Simulation summary

Compound, Space group, Method, V/N [Å³ per atom]
Nb6Mn6Ge3SiBAs, P3, r2SCAN, 15